DFT results

HSE06 on r2SCAN geometries predicts that an O atom (bonded to 2 In and 1 Ga; 2.87 Å from the defect) at interstitial H (charge -1; as a hydroxyl; nearest metals Ga at 2.6 Å, Ga at 2.7 Å, Zn at 2.8 Å, In at 2.9 Å and In at 3.0 Å) in low-density amorphous InGaZnO4 (5.53 g/cm³) (remark: such values missed their lab check; a learned potential made the glass; metals trap two of the electrons, and in HSE06 such forms are almost never as stable as charge +1; includes a lasting rearrangement of the glass) has a ¹⁷O QCC (C_Q) of 5.14 MHz.